Within PET-OMAD-S (machine-learned potential), ZrMoS4 in No. 187 (remark: doubtful: it includes the strain energy of another functional's geometry) is found to have a formation energy of -1.13 eV per atom.

Within DFT-PBE, Pb2HfTiS6 in No. 25 is found to have a formation energy of -0.95 eV per atom.

Within DFT-PBEsol, WAg in Cmme (remark: doubtful: it includes the strain energy of another functional's geometry) is found to have a formation energy of 0.33 eV per atom.

TaTi3C4 in Pm-3m was studied in DFT-PBE, where its formation energy equals -0.89 eV per atom.

Within DFT (LDA), K5AgSe3 in P-62m (remark: doubtful: it includes the strain energy of another functional's geometry) is found to have a formation energy of -0.84 eV per atom.

Within DFT-r2SCAN, a sheet of NbMoSe4 (remark: doubtful: it includes the strain energy of another functional's geometry) is found to have a formation energy of -0.84 eV per atom.

Within PET-MAD-S 1.6 (machine-learned potential), PdAuAg2 in Pmm2 is found to have a formation energy of -0.07 eV per atom.

Tl4AgInH8 in No. 65 was studied in DFT-PBE, where its formation energy equals 0.43 eV per atom.

Within DFT-PBEsol, In3GaN3Sb in Pmm2 is found to have a formation energy of 0.06 eV per atom.

In2AlNAs2 in No. 44 was studied in DFT-PBE, where its formation energy equals -0.13 eV per atom.

Within DFT-PBE, Hf2CN in No. 12 (C2/m order) is found to have a formation energy of -1.44 eV per atom.

Ga5AlNAs5 in No. 6 was studied in PET-OMat-S (machine-learned potential), where its formation energy equals -0.29 eV per atom.

HgZrTa2O8 in Cm was studied in DFT-PBE, where its formation energy equals -2.46 eV per atom.

Within PBE+D3(BJ), ordered SnS1.25Se0.75 in No. 8 (Cm order with 33% unlike pairs) is found to have a formation energy of -0.46 eV per atom.

MgSn3Zn2O6 in No. 156 was studied in vdW-DF-cx (remark: doubtful: it includes the strain energy of another functional's geometry), where its formation energy equals -1.46 eV per atom.

LiCuSi in No. 189 was studied in SevenNet-0 (machine-learned potential), where its formation energy equals -0.14 eV per atom.